{"compound": "isolated Mo adatom on Ru(0001) whose top layer contains Sb at a fraction of 1/4", "method": "transition-state theory on r2SCAN+rVV10 with PBEsol's prefactor", "remark": "not checked against measurements; the program warned about an electronic state; the slab's magnetism may be an artefact; the added element's arrangement is assumed; the prefactor is assumed, and may be tenfold off", "rate per path of exchange with a surface atom (25 °C) [s⁻¹]": 0.00076, "rate per path of exchange with a surface atom (100 °C) [s⁻¹]": 1.0, "rate per path of exchange with a surface atom (250 °C) [s⁻¹]": 4000, "rate per path of exchange with a surface atom (400 °C) [s⁻¹]": 380000}